At the DFT-HSE06 level, PbVO2H [P4/mmm] (remark: not the ground state) shows a volume of 12 Å³ per atom. According to DFT-PBEsol, In<sub>4</sub>AuAgNi<sub>2</sub>Cu<sub>2</sub> [#8] has a volume of 17 Å³ per atom. According to DFT-HSE06, SnHgLi<sub>2</sub>SeTe<sub>3</sub> [#8] has a volume of 31 Å³ per atom. At the rigid-ion Morse (force field) level, ilmenite-type ZnGeO3 [R-3] shows a volume of 10 Å³ per atom.